Task: estimate the r²SCAN+rVV10 result for orthorhombic ScSbS3 [Pnma, orthorhombic].
Answer: ΔEf -1.19 eV per atom

Q: What does r2SCAN give for hexagonal NaScB4 [P6/mmm, hexagonal]?
A: The ΔEf is -0.30 eV per atom.

Task: estimate the r²SCAN+U+rVV10 result for tetragonal TaVO5 [P4/n, tetragonal].
Answer: ΔEf -2.73 eV per atom

Q: What does r2SCAN give for tetragonal LaPd2B2C [I4/mmm, tetragonal]?
A: The ΔEf is -0.58 eV per atom.

Task: estimate the a learned potential result for cubic Cs3Ge [I-43m, cubic].
Answer: energy above this phase of the lowest-lying other polymorph found by crystal structure prediction (both optimised with a machine-learned force field) -85 meV per atom

Q: What does r²SCAN+U give for the (100) surface of LiAlCr4O8 [F-43m]?
A: The E_surf is 1.28 J m-2.

Task: estimate the r²SCAN+rVV10 result for triclinic (B2P3H12)(BF4) [P1, triclinic].
Answer: atomic volume 10.9 Å³/atom

Q: What does r2SCAN give for orthorhombic VNiH3 [Cmcm, orthorhombic] (spin-paired calculation)?
A: The crystallographic density Dx is 5.76 g/cm³, the E_coh is 3.34 eV per atom and the N(EF) is 0.358 per eV per atom.

Q: What does r²SCAN+D4 give for AlBSe3 [Cc]?
A: The calculated VBM–CBM gap is 1.60 eV.

Task: estimate the r2SCAN result for tetragonal Mo3Tc2Si3 [I4/m, tetragonal].
Answer: atomic volume 13.8 Å³/atom

Task: estimate the r²SCAN+rVV10 result for orthorhombic Li3Cu3SeS2 [Cmcm, orthorhombic].
Answer: crystallographic density Dx 4.32 g/cm³, decomposition energy ΔEd (compound minus competing phases) 89 meV per atom and E_coh 3.66 eV per atom

Task: estimate the r²SCAN+rVV10 result for monoclinic Ca2TiNbO6 [P21/c, monoclinic].
Answer: ΔEf -3.33 eV per atom

Q: What does G0W0@r²SCAN, with spin-orbit coupling where it matters, averaged at 300 K, over all directions give for rhombohedral ordered IrSb2.25As0.75 [R3, rhombohedral] (start: r²SCAN, carriers: holes)?
A: The average effective mass of holes in one-shot GW is 0.11 m_e.

Q: What does r2SCAN give for trigonal B22P3S4 [P-3m1, trigonal]?
A: The ΔEf is -0.28 eV per atom.

Q: What does r²SCAN's bands fitted to HSE06's (with spin-orbit coupling) give for AgCuInGaTe4 [I-4]?
A: The HSE06+SOC band gap of the bands used is 1.07 eV.

Task: estimate the r²SCAN+rVV10 result for rhombohedral HgIn4P4S [R3m, rhombohedral].
Answer: ΔEf -0.34 eV per atom